Calculated properties

* non-crystalline SiO₂ with 4.1 surface OH groups per square nanometer, reaction O-H* + HfCp2Me2 → O-Hf(C5H5)2Me* + CH4 (HfCp2Me2 = bis(cyclopentadienyl)dimethylhafnium) at a full inhibitor layer of acetic acid (bound by AcOH + OH* → C2H3O2* + H2O; 3.4 per nm²), 1.45 nm² cell, gas at 10 Pa: transition-state theory on ωB97M-V//r2SCAN+rVV10 (remark: not checked against measurements; one patch of a glass that a learned potential made; the slab has a lower form; with estimated vibrations) log10 of the surface reaction rate constant relative to the adsorbed state, k in s⁻¹, T = 250 °C -4.1